Simulation summary

(110) surface of silicon covered by hydrogen atoms, band of the Si-H stretch of SiH bonded to three Si (2 modes per cell) at the reacting site before the step H* + H* → H2(g) (at two bonded surface atoms (Si-H and Si-H)), 1.3 nm² supercell / DFT-PBEsol / intensity-weighted mean harmonic frequency 2083 cm⁻¹
amorphous SiO2 with 4.1 Si-CH3 per nm², band of the Si-C stretch of CH3 bonded to Si (mixed with the motion of the slab's own bonds; 4 modes per cell), 1.5 nm² cell / r2SCAN+rVV10 (remark: such values missed their lab check in r2SCAN+rVV10; one small patch, and a learned potential made the glass; less sure, as it couples to atoms that were held) / intensity-weighted mean harmonic frequency 775 cm⁻¹ / harmonic band position after H → D exchange 697 cm⁻¹